Q: What does mBEEF give for gallium monosulfide (R-3m, rhombohedral) (at 2 GPa) (remark: doubtful)?
A: The average electron effective mass is 0.51 m_0.

Task: estimate the rMS-RPBEl result for HfTiPt2S8 (P2/m) (remark: doubtful).
Answer: average electron effective mass 0.51 m_0

Task: estimate the r2SCAN result for ZnCu2SiS2Se2 (Fmm2, orthorhombic) (at 4 GPa).
Answer: average electron effective mass 0.20 m_0

Q: What does r²SCAN+rVV10 give for Pb2MgI6 (C2/m, monoclinic)?
A: The average electron effective mass is 0.45 m_0.

Task: estimate the PBEsol result for alpha-cristobalite germanium(IV) oxide (P41212, tetragonal) (+0.8% biaxial strain in the (100) plane).
Answer: average electron effective mass 0.45 m_0

Task: estimate the PBEsol result for TlLaIn2Cl6 (R3) (remark: doubtful).
Answer: average electron effective mass 2.43 m_0

Task: estimate the PBEsol result for Al4In2As3P3 (P3m1, trigonal) (-1.5% biaxial strain in the (0001) plane).
Answer: average electron effective mass 0.32 m_0

Q: What does r²SCAN+D4 give for C38H52N2Te2 (P-1)?
A: The average electron effective mass is 2.07 m_0.

Task: estimate the TASK result for BiCaBaBr (R-3m, rhombohedral) (-4.5% uniaxial strain along [1-100]) (remark: doubtful).
Answer: average electron effective mass 0.86 m_0

Q: What does PBEsol give for Zn3SSeTe (Imm2, orthorhombic) (+1.5% uniaxial strain along [010])?
A: The average electron effective mass is 0.10 m_0.

Q: What does HSE06 give for ZnCd4Se5 (I-4, tetragonal) (-1.2% biaxial strain in the (001) plane)?
A: The average electron effective mass is 0.11 m_0.

Task: estimate the r2SCAN result for Mg4RbSb3 (P4/mmm, tetragonal) (-0.5% uniaxial strain along [001]).
Answer: average electron effective mass 0.37 m_0